a-InGaZnO4 (low density, 5.24 g/cc), Ga atom (bonded to 4 O; 3.94 Å from the defect) at an O vacancy holding one H (charge -1; as H on metal; the missing O was bonded to 2 In and 2 Zn; nearest metals In at 1.5 Å, In at 2.1 Å, Zn at 2.5 Å, Zn at 2.6 Å and Ga at 3.9 Å) by r2SCAN meta-GGA (remark: not checked against measurements; a learned potential made the glass; metals trap two of the electrons, and in HSE06 such forms are almost never as stable as charge +1; without the cell's charged background, about 0.2 eV higher per unit of positive charge; with the core hole its sign may differ) => initial-state Ga 1s core-level binding energy shift relative to the Ga average in the defect-free film -0.03 eV, initial-state Ga 1s core-level binding energy shift relative to the same atom in the defect-free structure -0.10 eV
α-cristobalite SiO2(101) surface with 4.9 single silanol groups per nm², band of the bend of OH bonded to Si (mixed with the rock of CH3 bonded to C; the highest in wavenumber of 3 such; one mode per cell) at the reacting site after the step O-H* + Mo(NtBu)2(NMe2)2 → O-Mo(NtBu)2(NMe2)* + HNMe2, 1.6 nm² surface cell by rev-vdW-DF2 (remark: not checked against measurements; the product may have lower forms) => surface-normal component of the infrared intensity per cell 300 km/mol